At the optB86b-vdW level, a ZrSSe (S-Zr-Se from the bottom) on ZrSe<sub>2</sub> bilayer with the top layer displaced halfway from the AbC AcB toward the AbC BaC stacking (stacking order: bottom → top, anions: uppercase, in-plane lattices: strained to match) (remark: not checked against measurements; sensitive to the choice of valence shells) shows a total energy minus that of the AbC AcB-stacked structure of 11.90 meV per unit cell and an interlayer distance between facing atomic planes of 3.118 Å.